First-principles data

## ZnMgO₂ [No. 12]
rigid-ion Morse (force field) results
cell volume per atom: 9 A^3/atom